{"formula": "Cd3BeS4", "sg": "P-43m", "xc": "PBEsol+D3(BJ)", "energy of formation [eV per atom]": -0.74}
{"formula": "NiScC2", "sg": "P4/nmm", "xc": "r2SCAN meta-GGA", "resistivity at 300 K [μΩ cm]": 32.4}
{"formula": "ScPOTeSe2", "sg": "P1", "xc": "DFT (PBEsol)", "remark": "doubtful", "static permittivity": 15.4}
{"formula": "BaSrMo2O8", "sg": "Pm", "case": "+1.6% biaxial strain in the (100) plane", "xc": "HSE06 hybrid DFT", "lattice constant a [Å]": 4.500, "lattice constant b [Å]": 5.949, "lattice constant c [Å]": 7.618, "density [g/cm³]": 4.445, "mean distance to the nearest neighbour [Å]": 1.882, "shortest distance from Mo to its first shell of neighbours [Å]": 1.732}